bare a-InGaZnO4, C atom (bonded to 3 H and N; one of 2 alike) of intact adsorbed SiMe3(NMe2), adsorbed at an areal density of 0.86/nm² by r2SCAN ΔSCF on r2SCAN+rVV10 geometries (remark: not checked against measurements; one small patch, and a learned potential made the glass) -> C 1s CLS (reference: C bonded to 3 H and 1 N in gaseous TMSDMA) 0.39 eV, initial-state shift ΔE_init(C 1s) relative to C bonded to 3 H and N in a free Me3SiNMe2 molecule 1.68 eV, relaxation contribution to the C 1s XPS chemical shift (referenced to C with 3 H and one N as bonded neighbors in TMSDMA vapor) -1.29 eV
amorphous SiO2 with 4.1 OH per nm², C atom (in a molecule with no bond to the surface; bonded to 3 H and Hf) of intact adsorbed Hf(MeCp)2Me(OMe), coverage 0.69 per nm² by HSE06 ΔSCF on r2SCAN+rVV10 geometries (remark: not checked against measurements; one small patch, and a learned potential made the glass; the surface is metastable, as it has a lower form) -> core-level C 1s binding-energy shift (relative to C bonded to 3 H and Hf in gaseous Hf(MeCp)2Me(OMe)) 0.35 eV